Relaxed structures from a DFT study of interstitial H near the interface of Al2O3 on cation-terminated In0.5Ga0.5As(001)

They can include metastable forms and reference structures, such as a clean host or a free molecule. Learned potentials proposed many of the starting structures, and made any amorphous part.

A periodic cell (Al116As96Ga56H5In56O196, net moment 1 μB), relaxed in HSE06:
525
Lattice="11.849 11.7451 0 -11.849 11.7451 0 0.4268 0.5867 31.418" pbc="T T T"
In -5.337 5.653 0.017
In -5.321 17.369 0.03
Ga -2.773 3.127 0.066
O -3.975 10.581 0.126
O 7.869 10.581 0.129
In -11.336 11.836 0.096
In 0.48 11.853 0.061
Ga -2.748 14.885 0.103
Ga 2.684 3.308 0.248
Ga 2.674 15.064 0.238
In -0.443 6.619 0.277
In -0.422 18.36 0.271
In -5.701 11.796 0.467
In 6.139 11.792 0.462
Ga 2.915 9.165 0.836
Ga 8.967 9.263 0.842
Ga -8.909 9.156 0.854
Ga -2.878 9.269 0.851
As 4.404 4.74 1.521
As 4.402 16.493 1.512
As -1.589 4.702 1.644
As -4.188 13.545 1.663
As 7.654 13.543 1.65
As -1.575 16.463 1.661
As -4.307 7.455 1.757
As 1.551 7.463 1.816
As -10.143 13.409 1.837
As 1.696 13.406 1.815
As -4.307 19.196 1.757
As 1.56 19.206 1.822
As -1.289 10.768 1.878
As 10.556 10.764 1.874
As -7.403 10.621 2.018
As 4.433 10.616 2.006
In 0.055 3.215 3.108
In -5.908 15.005 3.076
In 0.065 14.956 3.109
In 5.939 15.009 3.064
Ga -2.945 6.061 3.249
Ga 3.112 6.077 3.19
Ga -2.813 12.098 3.23
Ga 9.032 12.102 3.222
Ga 3.117 17.82 3.192
In -5.83 8.954 3.289
In 6.011 8.955 3.279
In 0.095 9.107 3.309
Ga -2.942 17.815 3.257
In 0.098 20.853 3.305
Ga -8.823 12.083 3.41
Ga 3.018 12.087 3.393
As 1.699 4.619 4.627
As -4.195 10.524 4.629
As 7.649 10.524 4.62
As 1.705 16.362 4.625
As -1.521 1.832 4.708
As -4.314 4.612 4.689
As -7.493 7.584 4.731
As -1.53 7.566 4.675
As 4.353 7.586 4.729
As -7.364 13.541 4.721
As 4.48 13.542 4.706
As -1.517 13.579 4.707
As -4.31 16.359 4.692
As -1.526 19.316 4.677
As -10.151 10.529 4.793
As 1.698 10.534 4.788
In 0.114 6.113 6.108
Ga -2.872 9.061 6.141
Ga 8.974 9.065 6.137
In -5.792 11.98 6.125
In 6.051 11.983 6.114
In 0.119 17.855 6.101
In 0.055 0.3 6.153
Ga -2.911 3.214 6.189
Ga 3.053 3.209 6.164
In -5.855 6.121 6.163
In 5.995 6.125 6.159
Ga -8.803 9.064 6.235
Ga 3.046 9.071 6.231
In 0.057 12.047 6.152
Ga -2.904 14.96 6.189
Ga 3.055 14.951 6.16
As 1.684 1.735 7.625
As -1.503 4.679 7.613
As 4.408 4.668 7.639
As -4.253 7.607 7.616
As 1.665 7.581 7.64
As 7.599 7.608 7.613
As -7.402 10.546 7.632
As -1.518 10.54 7.61
As 10.328 10.538 7.61
As 4.445 10.554 7.63
As -4.238 13.452 7.64
As 1.684 13.482 7.624
As 7.601 13.451 7.639
As -1.494 16.423 7.609
As 4.404 16.409 7.64
As 1.666 19.316 7.64
In 0.075 3.193 9.089
Ga -2.869 6.143 9.075
Ga 3.048 6.128 9.096
In -5.842 9.061 9.109
In 0.062 9.066 9.081
In 6.01 9.067 9.1
Ga -8.795 12.003 9.083
Ga -2.868 11.989 9.105
Ga 3.052 12.011 9.085
Ga 8.972 11.988 9.101
In -5.834 14.938 9.088
In 0.078 14.94 9.093
In 6.003 14.933 9.094
Ga -2.857 17.89 9.068
Ga 3.041 17.861 9.104
In 0.056 20.797 9.076
As -4.236 4.676 10.543
As -10.187 10.52 10.524
As 1.661 10.539 10.536
As -4.212 16.416 10.535
As 1.662 4.683 10.554
As -1.507 7.586 10.572
As 4.429 7.571 10.565
As -4.235 10.517 10.573
As 7.611 10.517 10.575
As -7.426 13.471 10.555
As -1.495 13.454 10.576
As 4.406 13.477 10.57
As 10.346 13.454 10.568
As 1.657 16.422 10.571
As -1.505 19.322 10.579
As 4.422 19.307 10.569
Ga 3.042 3.213 11.976
In 6.078 6.138 12.033
Ga -2.889 9.027 12.034
Ga 3.011 9.039 11.961
Ga 8.96 9.025 12.035
In -5.795 12.034 12.019
In 6.04 12.03 12.017
In 11.933 11.963 12.031
Ga -2.85 14.96 12.014
Ga 3.022 14.951 12.011
Ga 8.98 14.958 12.001
Ga 2.999 20.766 11.968
In 0.095 6.137 12.063
In 0.093 11.986 12.061
In 0.086 17.87 12.087
In 6.04 17.868 12.061
As -7.452 10.494 13.346
As 1.665 1.77 13.436
As 4.461 4.638 13.44
As 4.398 10.494 13.367
As -1.492 4.64 13.524
As 1.669 7.635 13.536
As -1.533 10.483 13.497
As 10.316 10.482 13.493
As -4.209 13.531 13.494
As 1.65 13.529 13.505
As 7.619 13.536 13.486
As 4.409 16.39 13.489
As -4.205 7.563 13.574
As -1.48 16.363 13.563
As -4.194 19.309 13.581
As 1.658 19.372 13.558
Ga -8.78 11.99 14.746
Ga 3.068 11.981 14.781
Ga 3.127 6.133 14.863
In -5.878 9.114 14.874
In 5.994 9.124 14.888
Ga -2.845 12.025 14.915
Ga 8.98 12.021 14.89
Ga 3.039 17.841 14.946
In 0.062 3.145 15.007
In -0.037 8.993 15.04
In -5.86 14.932 14.989
In 5.954 14.915 14.99
Ga -2.855 6.029 15.055
In 0.075 14.92 15.123
Ga -2.82 17.796 15.076
In -0.046 20.736 15.054
As -10.267 10.713 16.218
As 1.881 4.563 16.301
As 1.588 10.671 16.256
As -4.427 10.76 16.297
As 7.447 10.754 16.315
As -7.313 13.189 16.314
As 4.504 13.203 16.348
As 4.513 7.552 16.385
As 4.479 19.309 16.377
As 10.365 13.336 16.482
As -4.203 16.267 16.535
As 7.617 16.267 16.521
As 1.752 16.418 16.507
As -1.462 13.286 16.557
As -1.463 7.423 16.661
As -1.455 19.182 16.685
Ga 2.881 9.009 17.433
Ga 2.882 20.808 17.408
Ga -3.146 9.105 17.475
Ga 8.764 9.109 17.502
Ga -8.723 14.608 17.635
Ga 3.052 14.618 17.652
In -5.468 6.425 17.777
In -5.413 18.182 17.801
In 0.428 0.537 18.011
In 0.614 6.014 17.984
Ga -2.985 14.553 18.018
Ga 8.863 14.571 17.991
In 0.428 12.151 18.12
O 1.581 7.844 18.185
O 1.531 19.74 18.165
In -5.769 12.14 18.283
In 6.089 12.134 18.287
In 0.492 17.928 18.298
O -4.498 8.142 18.38
O 7.388 8.157 18.396
O 1.611 2.2 18.575
O 1.61 13.822 18.629
H -0.738 8.659 18.839
O 7.855 13.243 18.924
H -2.21 3.715 19.006
O -4.014 13.228 18.954
O -7.485 15.084 18.955
O 4.32 15.063 18.964
O 2.785 9.936 19.125
O -9.044 10.038 19.086
O -3.153 10.156 19.141
O 8.765 10.16 19.13
H -2.234 15.443 19.052
O -0.357 9.392 19.345
O 3.429 6.033 19.543
O 3.376 17.759 19.519
Al 1.371 8.77 19.642
O 4.339 12.428 19.615
O -7.505 12.464 19.611
Al 1.365 20.729 19.592
O 0.691 4.752 19.716
Al -4.675 9.28 19.731
O -6.146 10.247 19.675
O 5.728 10.237 19.667
Al 4.625 4.841 19.8
Al 7.232 9.3 19.753
O 0.719 16.359 19.781
Al 4.579 16.574 19.794
O -5.735 17.576 19.805
O 6.07 17.57 19.781
O -0.324 21.104 19.847
O 11.676 11.793 19.929
Al 1.162 3.065 20.046
Al -1.737 10.69 20.133
Al 10.216 10.659 20.124
Al -7.82 10.805 20.14
Al 4.037 10.761 20.131
O -0.17 11.634 20.09
Al 1.161 14.696 20.092
O -0.021 18.723 20.476
O 0.084 7.232 20.584
Al -7.464 14.012 20.588
Al 4.398 13.989 20.581
Al 8.052 13.243 20.74
O -0.345 2.559 20.808
Al -3.851 13.239 20.769
O -0.375 14.201 20.818
O -5.566 13.978 20.924
O 6.308 13.967 20.892
O 2.304 20.08 20.945
Al 3.185 6.812 21.034
O 2.38 8.333 21.014
Al 3.117 18.563 20.995
O 2.607 3.006 21.063
O -2.297 12.21 21.131
O 9.617 12.268 21.1
O 2.609 14.669 21.114
Al 0.492 5.649 21.204
O -4.625 8.207 21.182
O 7.237 8.225 21.196
Al -5.636 6.704 21.345
O -2.13 9.452 21.342
Al 0.481 17.271 21.251
Al -0.808 20.106 21.339
Al 6.256 6.723 21.368
O -7.072 15.791 21.395
O 4.77 15.772 21.381
O -2.217 21.319 21.425
O -3.26 14.84 21.516
O 8.607 14.873 21.485
Al -0.809 8.327 21.61
Al 11.468 12.623 21.593
Al -0.408 12.574 21.686
O -8.641 10.647 21.796
O 3.25 10.658 21.818
Al -1.512 3.339 21.928
O 7.395 11.951 21.912
Al -1.527 15.029 21.936
Al 6.749 15.442 21.902
Al -5.121 15.457 21.931
O 2.144 5.689 21.98
O 4.621 6.941 22.024
O -4.507 11.969 21.965
O 2.146 17.416 21.994
O 4.576 18.681 21.975
O -0.86 4.995 22.177
O -7.544 12.982 22.185
O 4.353 12.977 22.184
O -0.871 16.656 22.229
Al 3.093 4.116 22.438
O 1.268 12.65 22.43
O -10.57 12.721 22.378
Al 3.095 15.836 22.438
O -4.876 17.198 22.375
O 6.962 17.195 22.35
Al -3.353 8.553 22.481
Al 8.534 8.577 22.494
O 0.422 9.211 22.494
Al 2.254 9.3 22.5
O -1.922 19.151 22.457
O 0.376 20.809 22.521
Al 2.189 21.011 22.458
O -1.929 7.41 22.607
Al 6.035 12.848 22.603
Al -5.867 12.877 22.64
Al 9.038 11.506 22.787
Al -8.967 12.121 22.832
Al 2.925 12.152 22.821
Al -2.886 11.563 22.86
O 10.922 11.473 22.995
O -1.003 11.466 23.081
O -0.815 14.062 23.247
O -0.806 2.401 23.26
O 6.577 14.449 23.347
O -5.324 14.475 23.383
Al -1.547 17.791 23.483
O 1.654 3.774 23.62
Al -1.527 6.003 23.55
O -3.28 9.97 23.608
O 1.625 15.508 23.608
O 2.917 19.863 23.619
O 4.186 4.781 23.709
O 2.929 8.121 23.66
O 8.592 9.986 23.663
O 4.182 16.513 23.695
Al 1.058 2.097 23.783
Al 3.866 6.587 23.838
O -4.226 7.699 23.83
O 7.645 7.713 23.832
Al 1.079 13.821 23.805
Al 3.829 18.317 23.797
Al -0.008 21.993 23.798
Al 0.036 10.323 23.866
O 8.903 12.916 23.937
Al -4.558 5.996 24.043
O -3.01 12.963 23.985
O 1.828 22.098 24.049
O 1.859 10.355 24.111
Al -4.555 17.765 24.065
O -2.88 5.168 24.246
O -2.872 16.956 24.258
O -5.669 12.241 24.401
O 6.228 12.213 24.37
O -9.031 13.035 24.373
O 2.834 13.067 24.361
O -0.073 18.122 24.429
O -0.042 6.365 24.451
Al 7.396 13.521 24.574
Al -4.522 13.566 24.638
Al 1.245 5.123 24.748
Al 1.205 16.874 24.719
O 5.309 18.572 24.718
O 5.34 6.839 24.754
Al -1.512 13.448 24.914
Al 10.338 13.466 24.915
Al -3.64 8.953 25.077
Al 2.447 8.991 25.125
Al 8.212 8.966 25.093
Al 2.431 20.74 25.078
O 0.266 1.486 25.23
O -0.779 9.573 25.229
O 0.268 13.203 25.235
Al 5.057 16.42 25.242
O 6.816 16.547 25.247
O 2.651 17.706 25.235
O -0.792 21.327 25.221
O 2.679 5.966 25.274
Al -6.778 16.39 25.251
O -5.02 16.541 25.251
O -5.459 9.568 25.375
O 6.391 9.567 25.408
O -2.331 7.575 25.541
O -2.341 19.337 25.557
Al -3.298 4.153 25.733
Al -0.408 7.787 25.719
Al -3.28 15.912 25.722
Al -0.42 19.537 25.697
O -1.579 3.394 25.812
O -1.582 15.122 25.783
Al -6.422 8.179 25.873
Al 5.441 8.183 25.925
Al -5.745 11.24 25.869
Al 6.125 11.253 25.863
Al -8.128 13.212 25.893
Al 3.726 13.238 25.89
O 7.876 14.269 26.029
O -7.188 14.771 25.969
O 4.643 14.803 25.969
O -3.991 14.296 26.092
O 1.28 8.322 26.224
O 3.768 8.772 26.238
O 1.275 20.081 26.196
O 3.759 20.518 26.192
O 1.079 4.321 26.324
O -2.071 12.259 26.277
O 9.781 12.275 26.29
O 1.056 16.073 26.3
O 4.621 11.845 26.536
O -7.248 11.812 26.554
O -3.221 9.716 26.663
O 8.63 9.727 26.683
Al -1.53 10.524 26.7
Al 10.319 10.531 26.684
Al 0.774 1.068 26.828
Al 0.766 12.816 26.848
O 4.571 5.358 26.909
O 4.542 17.137 26.891
Al 2.661 5.12 27.043
Al -2.446 6.669 27.05
Al 2.639 16.872 27.006
O -0.678 18.332 27.046
O 0.282 22.94 27.047
Al -0.386 3.678 27.107
O -0.682 6.576 27.055
O -5.258 7.501 27.068
O 6.618 7.475 27.09
O 0.276 11.194 27.057
O -9.425 13.247 27.129
O 2.422 13.25 27.121
Al -0.404 15.436 27.093
Al -2.441 18.421 27.058
O -4.871 12.072 27.205
O 6.986 12.072 27.223
O -3.135 5.082 27.254
O -3.089 16.809 27.264
Al -3.357 13.04 27.377
Al 8.488 13.067 27.388
Al 2.637 8.103 27.613
Al 2.635 19.859 27.577
Al -6.958 15.412 27.742
Al 4.863 15.446 27.735
O -0.264 2.074 27.874
O -0.274 13.838 27.865
O 1.947 6.465 27.997
Al -4.196 8.861 28.013
Al 7.671 8.862 28.029
O 1.949 18.222 27.966
Al 5.643 6.333 28.131
Al 5.609 18.114 28.118
O 3.143 3.82 28.217
O -0.998 9.473 28.203
O 3.115 15.581 28.197
O -0.988 21.214 28.189
O -2.963 7.494 28.447
O 4.203 7.556 28.402
O -5.769 9.739 28.418
O 6.095 9.695 28.441
Al -6.407 12.114 28.363
Al 5.449 12.158 28.357
Al 0.293 17.973 28.443
O 4.193 19.337 28.392
Al 0.286 6.216 28.456
O -6.909 13.843 28.472
O 4.931 13.877 28.469
O -3.004 14.427 28.537
O 8.686 14.459 28.514
O -5.545 16.359 28.47
O 6.248 16.411 28.48
O -2.952 19.235 28.468
Al 0.392 10.436 28.616
Al 0.415 22.154 28.587
O -0.066 4.504 28.697
O 1.992 9.547 28.676
Al -3.802 15.973 28.726
Al 7.982 16.013 28.724
O -0.069 16.262 28.684
O 2.006 21.284 28.666
O -2.592 12.072 28.826
Al -8.74 13.708 28.767
Al 3.103 13.725 28.757
O 9.282 12.117 28.858
O 3.748 11.925 29.134
O -8.11 11.913 29.15
Al -1.268 13.181 29.225
Al 10.686 13.094 29.256
Al -1.84 8.494 29.447
Al -6.626 8.593 29.412
Al 5.226 8.56 29.428
Al -1.822 20.247 29.448
O -3.39 9.528 29.488
O 8.491 9.551 29.486
O -5.643 7.147 29.736
O -0.392 7.204 29.677
Al 3.063 10.494 29.745
O -0.076 11.791 29.71
O -0.365 18.963 29.671
O -0.018 23.483 29.723
O 6.202 7.103 29.757
Al -8.796 10.483 29.761
Al -3.758 11.176 29.786
Al 8.103 11.196 29.784
O -5.31 12.043 29.838
O 6.538 12.046 29.833
O 1.734 2.126 29.914
O 1.736 13.887 29.905
Al 0.658 3.533 30.033
Al 0.657 15.291 30.019
O -3.537 4.778 30.438
O -3.514 16.493 30.441
O -0.945 2.668 30.549
O -7.639 9.391 30.575
O 4.199 9.385 30.566
O -0.943 14.44 30.563
H -7.708 14.973 30.692
H 4.136 14.999 30.677
O 1.511 4.636 31.079
O 1.505 16.399 31.067
O -1.405 8.806 31.173
O -9.678 10.768 31.248
O 2.163 10.79 31.222
O -1.398 20.542 31.178
